First-principles data

Q: What does r2SCAN + T-matrix and Boltzmann transport give for Mo_C in 4H-silicon carbide (4H, C h-site, q = 0, off-site relaxed Mo, akin to an interstitial plus adjacent vacancy, n_def = 1 × 10^20 cm^-3) (remark: this method missed its lab check)?
A: The mean phonon-defect scattering rate τ⁻¹ at 2 THz from the force-constant perturbation VK alone is 0.32 ns⁻¹, the mean phonon-defect scattering rate τ⁻¹ at 3 THz from the force-constant perturbation VK alone is 1.7 ns⁻¹, the mean phonon-defect scattering rate τ⁻¹ at 4 THz from the force-constant perturbation VK alone is 6.1 ns⁻¹, the mean phonon-defect scattering rate τ⁻¹ at 6 THz from the force-constant perturbation VK alone is 64 ns⁻¹, the mean phonon-defect scattering rate τ⁻¹ at 8 THz from the force-constant perturbation VK alone is 200 ns⁻¹ and the mean phonon-defect scattering rate τ⁻¹ at 12 THz from the force-constant perturbation VK alone is 160 ns⁻¹.